Computed values

[rev-vdW-DF2] HBr on the 0.5 ML threefold-O (2×1) precovered W(110) surface, molecular adsorbate, areal density 0.88 nm⁻² (remark: at best metastable, as a reacted form is lower in r2SCAN+rVV10): shortest bond length between an Br atom of the adsorbate and an W atom of the surface = 3.20 Å
[ωB97M-V//ωB97X-D3(BJ)] gas-phase DEA reaction ZnFCl + e⁻ → ZnCl⁻ + F (remark: not checked against measurements): thermochemical reaction threshold ΔE(0 K) = 3.00 eV
[PBE0-D3(BJ)//ωB97X-D3(BJ)] NHCl + Cl⁺ + 2e⁻ channel in the electron ionization of gas-phase NHCl2 (remark: not checked against measurements): thermochemical reaction threshold ΔE(0 K) = 14.92 eV
[r²SCAN ΔSCF on HSE06 geometries] HfO2 on the In-terminated (001) face of InAs, Hf atom (bonded to 5 O at 1.94 to 2.11 Å; 2.0 Å into the amorphous HfO2 from the interface) in a stack (remark: atoms' shifts narrowly missed their lab check; one small model of the interface; the frozen core made Hf's shifts 21% too large in test molecules): ΔE_B(Hf 4f) referenced to the average line position inside the a-HfO2 layer = -0.48 eV
[optB88-vdW//rev-vdW-DF2] reaction Al(CH3CH(CH2)CH3)3Cl* + Ni(tmeda)Cl* → Ni(CH3CH(CH2)CH3)(tmeda)Cl* + Al(CH3CH(CH2)CH3)2Cl* on Al/Ni-terminated NiAl(110), tmeda: tetramethylethylenediamine (remark: this method puts whole depositions too far uphill): Δ_rE for separately adsorbed species = 0.32 eV
[one-shot HSE06 on r²SCAN+rVV10 orbitals and geometries] I41/amd TiO2 (anatase) as a freestanding (112) slab 6 cation layers thick, after in-plane lattice relaxation, areas referred to the as-cut slab, bare surfaces (remark: not checked against measurements; one-shot gaps come out too wide in this compound; the k-mesh can miss a band edge): electron affinity from the bulk CBM, averaged over both surfaces = 4.83 eV
[rev-vdW-DF2//r²SCAN+rVV10] benzotriazole adsorbed on amorphous Si3N4 with 4.3 NH2 and 4.3 NH per nm², molecular adsorbate, areal density 0.86 nm⁻² (remark: not checked against measurements; one small patch, and a learned potential made the glass; the surface is metastable, as it has a lower form): electronic adsorption energy ΔE_ads, exothermic negative = -0.99 eV
[HSE06-D3(BJ)//r²SCAN+rVV10 with a CCSD(T) cluster correction] Cl-covered Si(111), reaction SiH3(g) + Cl* → SiH3Cl(g) (abstraction by a radical) at a surface Si atom, 1.15 nm² cell (remark: r2SCAN+rVV10 missed its lab check on barriers; a barrierless path may exist): activation energy E_a measured from the adsorbed state = 0.33 eV, saddle-point energy relative to the reactant asymptote = 0.16 eV, transition-state energy relative to the adsorbed products = 1.05 eV, overall energy barrier including desorption (largest rise from any state to a subsequent one) = 0.33 eV
[PBEsol ΔSCF on r²SCAN+rVV10 geometries] gaseous aniline, N atom (bonded to 2 H and C), free molecule: N 1s core ionization energy (vacuum-level reference, calibrated using one measured peak) = 405.31 eV, N 1s core-level shift with respect to N bound to 3 H atoms in gaseous NH3 = -0.21 eV
[one-shot HSE06 on r²SCAN+rVV10 orbitals and geometries] free-standing Hf0.5Zr0.5O2 slab (parent phase: tetragonal P42/nmc, orientation: (112), cation layers: 8), indexing cell: 3.6 × 3.6 × 5.2 Å, cation order: alternating Hf/Zr planes, H2O coverage: 2 per 37 Å² cell on each face (remark: the same calculation in r2SCAN+rVV10 missed its lab check; it may have no barrier to the lower form; rough, as the bare film leaves this phase; only metastable): adsorption energy per H2O relative to the bare film (negative if favorable) = -1.373 eV
[r²SCAN+rVV10] dehydrated a-SiO2 (strained, exposed Si sites, 1.4 free OH nm⁻²), Cl atom (in Cl5Si2; bonded to Si; one of 5 alike) of reacted Si2Cl6 (split into Cl5Si2 (on O) and Cl (on Si)), coverage 0.69 × 10¹⁴ cm⁻² (remark: one small patch, and a learned potential made the glass; the surface is metastable, as it has a lower form; other products may be lower): Cl-Si bond distance = 2.04 Å, vertical offset Δz from the highest non-H atom of the pre-adsorption surface = 2.1 Å
[ωB97M-V without VV10//ωB97X-D3(BJ)] gaseous FeCpMe(CO), name: carbonyl(cyclopentadienyl)(methyl)iron (remark: not checked against measurements): isotropic static electronic polarizability = 16.6 Å^3
[LAK on r²SCAN geometries] In2O3 (space group Ia-3) with 6.25% of the In atoms replaced by Nb (1.9×10²¹ cm⁻³), uncharged dopants in a regular array, each next to 6 oxygen atoms, r2SCAN lattice as before doping, point symmetry 2 at the dopant, SOC ignored (remark: the same calculation in HSE06 missed its lab check; another form is close in energy, and other methods may prefer it; the Fermi level is uncertain): E_F − E_V = 3.636 eV, increase in the optical gap ΔE_g,opt = 1.738 eV
[RPBE] boron substituting for silicon at the (211) twin boundary in C11b WSi2, one solute per 0.85 nm² of boundary area (remark: not checked against measurements): lowest segregation energy, referenced to a substitutional site in bulk WSi2 (negative values favour segregation) = -1.06 eV
[PBEsol (partly with r²SCAN force constants) + T-matrix and Boltzmann transport] cubic aluminium phosphide, substitutional arsenic on the aluminum site (AsAl), q = +2, defect density 1×10²⁰ cm⁻³, without phonon-carrier scattering (remark: the same calculation in r2SCAN missed its lab check on dopants that give free carriers): average phonon-defect scattering rate at 1 THz due to the mass difference only = 0.15 ns⁻¹, average phonon-defect scattering rate at 1.5 THz due to the mass difference only = 1.1 ns⁻¹, average phonon-defect scattering rate at 2 THz due to the mass difference only = 5.9 ns⁻¹, average phonon-defect scattering rate at 3 THz due to the mass difference only = 96 ns⁻¹, average phonon-defect scattering rate at 4 THz due to the mass difference only = 45 ns⁻¹, average phonon-defect scattering rate at 6 THz due to the mass difference only = 29 ns⁻¹
[ωB97M(2) with measured sublimation enthalpies and rev-vdW-DF2's formation energy of the solid] reaction Co(acac)2(g) + 2 SiH2I2(g) → CoSi2(s) + 2 CH3CCH(g) + 2 HCHO(g) + 2 CO(g) + H2(g) + 4 HI(g), acac: acetylacetonate (remark: the same calculation in ωB97M-V missed its lab check): heat of reaction at 298 K (ΔH) = 8.18 eV
[r²SCAN] Te segregated to a substitutional site at the Σ5 (310)[001] STGB in fcc Cu, GB area per Te atom 0.20 nm², pulled perpendicular to the GB at 0 K with Poisson contraction suppressed, GBs spaced 12 Å apart in a 40-site bicrystal of minimum transverse size 3.6 Å, strain referred to the length L_0 of the pure bicrystal: distance between the Cu-Cu neighbours that the load stretches most (at the highest stress) = 3.73 Å, radius of the largest void, to the nearest nucleus (at the highest stress) = 2.2 Å, largest lateral slip between neighbouring atoms (at the highest stress) = 0.6 Å
[r²SCAN+rVV10] amorphous Al2O3 with 7.2 OH/nm², reaction O-H* + Mo(NMe2)4 → O-Mo(NMe2)3* + HNMe2 (Mo(NMe2)4 = tetrakis(dimethylamido)molybdenum) at a full inhibitor layer of bis(dimethylamino)dimethylsilane (bound by SiMe2(NMe2)2 + H* → SiC4H12N* + C2H7N; 1.8 per nm²), less one molecule per cell,, 1.11 nm² of surface per supercell (remark: not checked against measurements; an unconfirmed saddle; its electronic state is in doubt; one patch of a glass that a learned potential made; the slab has a lower form): activation barrier relative to the adsorbed state = 0.60 eV
[binary-encounter-Bethe (BEB) theory on Hartree-Fock orbitals with an ωB97M-V threshold] gaseous Ta(NtBu)(NEt2)3, name: (tert-butylimido)tris(diethylamido)tantalum (TBTDET) (remark: not checked against measurements; Hartree-Fock's electronic state may differ from DFT's): electron-impact total ionization cross section (TICS) at 50 eV = 51.7 Å², electron-impact total ionization cross section (TICS) at 70 eV = 55.2 Å², electron-impact total ionization cross section (TICS) at 100 eV = 54.0 Å², electron-impact total ionization cross section (TICS) at 200 eV = 43.1 Å², electron-impact total ionization cross section (TICS) at 500 eV = 25.3 Å², electron-impact total ionization cross section (TICS) at 1000 eV = 15.4 Å²
[RPBE on rescaled rev-vdW-DF2 geometries] atomic H on the Al-terminated γ-TiAl(110) surface, indices of the four-atom cell, 1.5 H atoms/nm², most stable site (remark: the same calculation in rev-vdW-DF2 missed its lab check on pure metals): hydrogen adsorption energy E_ads referenced to gas-phase 1/2 H2 (negative values are exothermic) = -0.37 eV
[r²SCAN+rVV10] isolated Ir atom on free-standing monolayer 1H-MoS2 stretched biaxially by 6%, with two closest-spaced S vacancies on opposite faces, in its adsorbed configuration (remark: this method missed its lab check): absolute out-of-plane displacement from the sheet mid-plane = 0.58 Å
[LDA] sliding vdW homobilayer of InSe (0° twist, initial stacking AbbA BccB, final stacking AbbA CaaC), biaxial strain of -1%, stacking sequence read from the bottom up, capital letters denote anions (remark: not checked against measurements): fixed lattice constant (a = (1 + ε)a_monolayer at the applied strain ε) = 3.912 Å, change in electrostatic potential difference across the slab (vacuum above minus vacuum below) = 36.8 mV, switchable 2D polarisation (half the magnitude of the change in vertical dipole per unit area) = 0.163 pC/m, interlayer slip barrier = 19.50 meV per unit cell, sliding barrier per area ΔE/A = 1.472 meV/Å², peak shear stress between the layers = 335 MPa
[r²SCAN] TaC (Fm-3m), (110) surface, 15.8 Å slab, with a stepped cut in a cell of 4.46 × 6.31 Å, for the Ta atom 0.23 Å below the outermost atom (remark: may depend on the slab's thickness; r2SCAN probably overstates the clean faces' magnetism): Bader charge = 1.81 e, nearest Ta–C separation = 2.017 Å
[HSE06-D3//r²SCAN+rVV10] atomic H adsorbed on Ge(100)-(2×1), with one OH and one H on each dimer, and every OH on the same side of the row, coverage 0.78 per nm², reacted: OH2 (with OH from the surface, unbound) (remark: not checked against measurements; other products may be lower): adsorption energy with surface reaction, referenced to the gas-phase molecule (exothermic negative) = -1.89 eV